Calculated properties

Crystal	Space group	Functional	Result	experiment
AlAs2Ca2Li3Se2	No. 10	r2SCAN+rVV10	density 3.47 g/cm³; energy above competing phases -9 meV/atom; cohesive energy 3.87 eV/atom	-
GdPaO4 (gadolinium protactinium oxide)	No. 123	r²SCAN	density 9.53 g/cm³; energy above competing phases 8 meV/atom; cohesive energy 7.59 eV/atom	-
NaLi3Ti4B12 (sodium lithium titanium boride)	No. 166	r²SCAN	density 2.90 g/cm³; energy above competing phases 30 meV/atom; cohesive energy 5.67 eV/atom; states at Fermi level 0.16 per eV per atom	-
ThNi2Si2 (thorium nickel silicide)	No. 139	r²SCAN	density 8.54 g/cm³; energy above competing phases 14 meV/atom; cohesive energy 5.77 eV/atom; states at Fermi level 0.50 per eV per atom	density 8.49 g/cm³ (ThCr2Si2 type, X-ray density, X-ray diffraction)
SbSn2Te	No. 160	r2SCAN+rVV10	density 6.14 g/cm³; cohesive energy 3.18 eV/atom; states at Fermi level 0.05 per eV per atom	-
CaO (calcium oxide)	No. 194	r²SCAN	density 3.38 g/cm³; energy above competing phases 70 meV/atom; cohesive energy 5.61 eV/atom	CaO (Fm-3m): cohesive energy 5.43 eV per atom; CaO (cubic, Fm-3m): density 3.34 g/cm³ (298 K)
Na6O8W	No. 157	r²SCAN	density 3.68 g/cm³; cohesive energy 4.11 eV/atom	-
MgNa2Se4Si	No. 5	r²SCAN	density 3.34 g/cm³; energy above competing phases 24 meV/atom; cohesive energy 3.44 eV/atom	-
La4Ga6O15 (lanthanum gallium oxide)	No. 46	r²SCAN	density 5.94 g/cm³; energy above competing phases 12 meV/atom; cohesive energy 5.79 eV/atom	-
BaBr2CaH4Sr	No. 129	r²SCAN	density 3.87 g/cm³; energy above competing phases 52 meV/atom; cohesive energy 3.26 eV/atom	-
PuMg7B16	P6/mmm	r²SCAN	density 4.08 g/cm³; energy above competing phases 65 meV/atom; cohesive energy 4.96 eV/atom; states at Fermi level 0.22 per eV per atom	-
La3Rh2O7 (lanthanum rhodium oxide)	No. 36	r²SCAN	density 7.34 g/cm³; energy above competing phases 99 meV/atom; cohesive energy 6.13 eV/atom; states at Fermi level 0.13 per eV per atom	-
Ba2Ge3Si	No. 62	r2SCAN+rVV10	density 4.85 g/cm³; energy above competing phases 6 meV/atom; cohesive energy 4.17 eV/atom	-
B2C2Sr	No. 127	r²SCAN	density 3.72 g/cm³; energy above competing phases 12 meV/atom; cohesive energy 6.25 eV/atom; states at Fermi level 0.08 per eV per atom	-
Al5Hf2Ir5Os5Ti2Zr	No. 99	r²SCAN	density 14.49 g/cm³; energy above competing phases 79 meV/atom; cohesive energy 6.94 eV/atom; states at Fermi level 0.22 per eV per atom	-
BCuF6	No. 12	r2SCAN+rVV10	density 3.47 g/cm³; energy above competing phases 25 meV/atom; cohesive energy 4.30 eV/atom	-
In22MgS48Sc8Tc	No. 146	r²SCAN	density 4.32 g/cm³; energy above competing phases 57 meV/atom; cohesive energy 4.03 eV/atom	-
Na3SrTaO5	P-1	r²SCAN	density 5.18 g/cm³; energy above competing phases 23 meV/atom; cohesive energy 5.31 eV/atom	-
Mg6Hf13N19 (magnesium hafnium nitride)	No. 148	r²SCAN	density 10.57 g/cm³; energy above competing phases 37 meV/atom; cohesive energy 6.59 eV/atom; states at Fermi level 0.17 per eV per atom	-
C6Hf5O2W2	No. 166	r²SCAN	density 12.71 g/cm³; energy above competing phases 141 meV/atom; cohesive energy 7.85 eV/atom; states at Fermi level 0.13 per eV per atom	-
CuNa2SbSe4	No. 121	r2SCAN+rVV10	density 4.11 g/cm³; energy above competing phases 123 meV/atom; cohesive energy 3.05 eV/atom	-
Cu2NiTcO4 (copper nickel technetium oxide)	No. 2	r2SCAN+U	density 6.39 g/cm³; energy above competing phases 6 meV/atom	-
MoO5Te	No. 11	r2SCAN+rVV10	density 4.99 g/cm³; energy above competing phases 54 meV/atom; cohesive energy 4.88 eV/atom	-
Pb2Sn7Te10 (lead tin telluride)	No. 123	r2SCAN+rVV10	density 6.70 g/cm³; energy above competing phases 61 meV/atom; cohesive energy 3.18 eV/atom; states at Fermi level 0.53 per eV per atom	-
MgZnWO5 (magnesium zinc tungsten oxide)	No. 15	r²SCAN	density 5.30 g/cm³; energy above competing phases 149 meV/atom; cohesive energy 5.42 eV/atom	-
In2ZrN2	P-3m1	r²SCAN	density 6.60 g/cm³; cohesive energy 4.71 eV/atom	-
Cs2LiGaAs2 (cesium lithium gallium arsenide)	No. 72	optB86b-vdW	density 4.73 g/cm³; energy above competing phases -41 meV/atom	-
HoCd2NbO6 (holmium cadmium niobium oxide)	No. 4	r²SCAN	density 7.59 g/cm³; energy above competing phases 35 meV/atom	-
Zr2C (zirconium carbide)	No. 164	r2SCAN+rVV10	density 6.20 g/cm³; energy above competing phases 72 meV/atom; cohesive energy 7.24 eV/atom; states at Fermi level 0.50 per eV per atom	-
hexagonal GaInO3	No. 194	r²SCAN	density 6.71 g/cm³; energy above competing phases -2 meV/atom; cohesive energy 4.72 eV/atom	-
Zn2In3Sn2N7 (zinc indium tin nitride)	No. 143	r2SCAN+rVV10	density 6.72 g/cm³; energy above competing phases 60 meV/atom; cohesive energy 3.79 eV/atom	-
Sr4Ca2Hf3O10S2	P21/c	r²SCAN	density 5.87 g/cm³; energy above competing phases 38 meV/atom; cohesive energy 6.43 eV/atom	-